Task: estimate the r2SCAN result for In7Te in Fm-3m (uniaxial [111] strain of +1.6%, laterally clamped) (remark: doubtful: the k-mesh, or the interpolation on it, may be too coarse).
Answer: near-Fermi-level density of states (DOS, window half-width ≈ 0.2 eV) 0.353 states/eV per atom

Task: estimate the LDA result for Sn2GaFe5 in I4/mmm (remark: doubtful: it relaxed to a cell whose proportions differ from the given one's by over 8%).
Answer: magnetic moment 0.40 Bohr magnetons per atom

Q: What does rev-vdW-DF2 give for MoAg2Br6 in R-3 (+1% [11-20] uniaxial strain)?
A: The magnetic moment is 0.22 Bohr magnetons per atom.

Q: What does PBEsol give for Au2Pt7 in P-31m?
A: The bulk modulus is 260 GPa.